Crystal & System & Method & Remark & Electrostatic potential step (vacuum above minus below) [mV] \\
\hline
an antiparallel bilayer of PtS2 in AbC AcB stacking & under a vertical pressure of 4 GPa, sites lettered from the bottom, anions in capitals & HSE06-D3(BJ) on r²SCAN+rVV10 geometries & not checked against measurements & 163.7 \\